S substituting for Cu at the (211) twin boundary in θ-CuAl2 (1.36 solute atoms per nm²) was studied in PBEsol (remark: not checked against measurements; may include another fault beside the boundary), where its minimum E_seg with respect to an equivalent bulk CuAl2 site (negative if bound) equals -0.58 eV.